{"formula": "WSiC2", "sg": "P3m1", "case": "P3m1 order with 25% unlike pairs", "xc": "r2SCAN meta-GGA", "formation energy [eV/atom]": 0.16}
{"formula": "TiTaC2", "sg": "P4/mmm", "xc": "r2SCAN+rVV10", "calculated E_gap [eV]": 0.00}
{"formula": "strontium aluminum tantalate (Sr2AlTaO6)", "sg": "P4/mmm", "case": "+1.5% biaxial strain in the (001) plane", "xc": "SevenNet-l3i5 (machine-learned potential)", "volume per atom [Å3/atom]": 12.6}
{"formula": "WMoC2O2", "sg": "Cm", "case": "+1% uniaxial strain along [010]", "xc": "PBE+D3(BJ)", "volume per atom [Å3/atom]": 10.9}
{"formula": "Pt3NiGeSi3", "sg": "Pm", "xc": "DFT (PBE)", "unit cell dimension a [Å]": 5.590, "length of lattice vector b [Å]": 3.576, "unit cell dimension c [Å]": 6.001, "density [g/cc]": 11.09, "average distance from each atom to its closest neighbor [Å]": 2.397, "β (conventional cell) [degrees]": 90.09}
{"formula": "Rb2AgMnF6", "sg": "Fm-3m", "xc": "PBE+U", "magnetization M [μ_B/atom]": 0.40}
{"formula": "Ti4AlN3 MAX phase", "case": "+2.4% uniaxial strain along [11-20], other dimensions held", "xc": "DFT (PBE)", "E_strain [meV atom⁻¹]": 7.433, "tension-positive uniaxial stress [GPa]": 8.862}
{"formula": "defect chalcopyrite mercury gallium selenide", "case": "-0.75% uniaxial strain along [001]", "xc": "DFT (PBEsol)", "remark": "doubtful", "εs": 13.4}
{"formula": "Y4Co9Si5", "sg": "R-3m", "xc": "DFT (PBE)", "volume per atom [Å3/atom]": 14.2}
{"formula": "PbGeO2", "sg": "P4/nmm", "xc": "LAK", "remark": "doubtful: it includes the strain energy of another functional's geometry", "formation energy [eV/atom]": -1.23}
{"formula": "KBa2Ni3O6", "sg": "Fmmm", "xc": "PBE+U", "largest on-site spin moment [μ_B]": 1.020}
{"formula": "In2GaAlO6", "sg": "P-6m2", "xc": "PBE+D4", "electron band mass [m_e]": 0.22}